Simulation summary

harmonic transition-state theory on r²SCAN+rVV10//rev-vdW-DF2 predicts that the reaction Ni(CH2CHCH2)(Cp)* → Ni(cyclo[CCHCHCHCH])(CH2CHCH2)* + H* on Al/Ni-terminated NiAl(110) precovered with 22.4 Ni per nm² (simulation cell of 0.94 nm² in the surface plane) (remark: the same calculation in rev-vdW-DF2 missed its lab check on clean surfaces' barriers; the barrier may be too high, as the path starts above the reactants' lowest state; may include the slab's own magnetism; only an estimate, as no saddle converged; may be too fast, as any rise to the separated fragments isn't counted) has a log₁₀ of the surface reaction probability per collision from the gas phase at 300 °C of 0.0.
r2SCAN meta-GGA predicts that interstitial Au in zinc-blende GaAs (space group F-43m) (net spin 1 μB at charge 0 and 0 μB at charge -1, in a metastable form at charge -1) (remark: one charge is never the lowest (negative U); such barriers missed their lab check, and real ones can be far lower) has an electron capture barrier E$_b$ (classical, CCD, initial charge state q = 0) of 0.05 eV, a Marcus barrier for conduction-band electron capture by the 0 charge state of 0.04 eV, a classical h⁺ capture barrier (CCD curve crossing, q$_{initial}$ = -1) of 1.24 eV and an activation barrier for capture of a hole at charge -1, Marcus model of 0.23 eV.
r²SCAN+rVV10 gives w-Al$_{0.75}$Sc$_{0.25}$N with 6.25% Hf and 2.08% compensating vacancies on the cation sublattice ((0001)-oriented film at +2% epitaxial strain, biaxial, one Al$_{32}$Sc$_{12}$Hf$_3$N$_{48}$ special quasirandom structure, uniform switching through the hexagonal layered (h-BN-type) phase) a cell volume per cation at the saddle point of 21.25 Å^3, a lattice parameter ratio c/a of the transition-state structure of 1.318 and a calculated E$_g$ (at the transition state) of 1.99 eV.
r²SCAN ΔSCF on r²SCAN+rVV10 geometries predicts that a surface O atom (bonded to Al, and to Si of the adsorbate; level with the adsorbate-free surface's top heavy atom) beside the adsorbed product of the step O-H* + SiH3(NiPr2) → O-SiH3* + HNiPr2 on hydroxylated α-Al$_2$O$_3$(0001) substrate with 5.1 × 10¹⁴ terminal and 5.1 × 10¹⁴ bridging OH groups per cm² (0.73 nm⁻² coverage) (remark: its lab check passed, but had no case like this; the product may have lower forms) has an O 1s BE (vs. E$_{vac}$ of the adsorbate-free surface, one-point calibration to experiment) of 536.60 eV, a XPS chemical shift of O 1s from the substrate component of 0.08 eV, an initial-state contribution to the substrate-referenced oxygen 1s binding-energy shift of -0.44 eV and a final-state contribution to the O 1s core-level shift relative to the substrate peak of 0.52 eV.
HSE06 hybrid DFT gives Sb on La's site in hexagonal La2O3 (space group P-3m1) (charge -1, spin 1/2, about Cs symmetry, nucleus: Sb with 3 O at 2.04 to 2.17 Å, part of the defect and with the most spin) (remark: this charge is never the stable one; the isotropic part lacks core polarization) a ¹²¹Sb Fermi contact hyperfine constant of 230 MHz and a ¹²¹Sb dipolar hyperfine coupling T (A∥ = a$_{iso}$ + 2T) of 399 MHz.
r²SCAN+rVV10 gives the reaction Si-N + HCl → Si-Cl + H-N of one molecule with one Si-N bond in amorphous Si$_2$N$_2$O network (for one 1.73 Å bond between the attacked Si (bound to 1 O, 3 N) and the leaving N (bound to 3 Si, at 93° and 156° to the bond), selected for a low-energy transition state) (remark: this method missed its lab check on reaction energies; a learned potential made the glass; the attacked bond doesn't fully break) a reaction energy ΔE referenced to the isolated molecule and the bare glass, negative if favorable of -0.02 eV.
DFT (PBEsol) predicts that Ru$_{35}$Ti$_{65}$ with an amorphous structure (melted and then quenched) (remark: one sample is partly crystalline; a learned potential made the glass) has a volumetric mass density of 7.15 g/cm³.
PBEsol on rescaled r²SCAN geometries predicts that a freestanding (001) thin film (t = 0.89 nm) of Cu$_3$Al (space group Pmmn) (8-layer slab, symmetric Al/Cu termination with the cut plane 0.77 Å above the nearest Cu layer beneath it, a shorter than b, T = 300 K, transport along [100]) (remark: not checked against measurements) has a conductance per unit width in the ballistic limit (Fermi energy shifted by -0.2 eV) of 10.5 G₀/nm, a conductance per unit width in the ballistic limit (Fermi energy shifted by -0.1 eV) of 9.76 G₀/nm, a conductance per unit width in the ballistic limit (Fermi energy shifted by +0.1 eV) of 9.35 G₀/nm and a conductance per unit width in the ballistic limit (Fermi energy shifted by +0.2 eV) of 9.51 G₀/nm.
HSE06 hybrid DFT predicts that Ga on In's site next to N on O's site in bixbyite In2O3 (space group Ia-3) (charge +2, spin 1/2, on the In site with 6 O at a mean 2.19 Å, about C1 symmetry, nucleus: Ga with 4 O at 1.91 to 2.05 Å and 1 N at 1.92 Å, part of the defect, 1.92 Å from the atom with the most spin) has a C$_Q$(⁶⁹Ga) of 17.1 MHz, an EFG asymmetry parameter η of 0.89, a Voronoi spin population of the atom of -0.001 electrons, a s-orbital spin population in the atom's PAW sphere of -0.005 electrons, an integrated p spin density inside the atomic PAW sphere of -0.005 electrons and a d-projected spin magnetization within the atom's PAW sphere of 0.005 electrons.
r²SCAN+rVV10 gives the etch step (*Ge)(*Si)(*SiF)GeF + HF(g) → (*Ge)(*Si)GeF2 + *SiHF (HF breaking the Ge-Si dimer bond) on (100)-oriented Si$_{0.5}$Ge$_{0.5}$ with a 2×1 surface whose dimer atoms each carry one F (Ge bound before reaction to one F (1.75 Å), two Si (2.40 and 2.47 Å) and another Ge (2.44 Å), of which the 2.47 Å bond breaks, 1.22 nm² in-plane cell) (remark: this method missed its lab check on barriers; one random arrangement of the alloy) an activation energy from the adsorbed state of 1.69 eV, an E(TS) − E(separated reactants) of 1.09 eV and an E$_a$ (reverse) of 1.98 eV.
rev-vdW-DF2 gives SiHI2 adsorbed on Si-terminated C54-TiSi2(111) precovered with 3.9 (Cp) per nm² (simulation cell of 1.82 nm² in the surface plane) (remark: this method missed its lab check on clean surfaces; the layer rearranges into a higher form than its reference, and a lower one may exist; an adsorbed state may be short-lived; the layer has a lower arrangement that the search missed; the clean surface's cell may differ in width) a coverage-induced change in adsorption energy from the clean surface (positive if weaker) of 1.32 eV.
HSE06 on r²SCAN+rVV10 geometries gives Ca/Ti co-substituted wurtzite AlN with cation-site fractions of 8.33% Ca and 8.33% Ti ((0001)-oriented film at +3% epitaxial strain, biaxial, one Al$_{40}$Ca$_4$Ti$_4$N$_{48}$ special quasirandom structure, uniform switching through the hexagonal layered (h-BN-type) phase) (remark: not checked against measurements) a polarisation switching barrier of 173.3 meV per formula unit.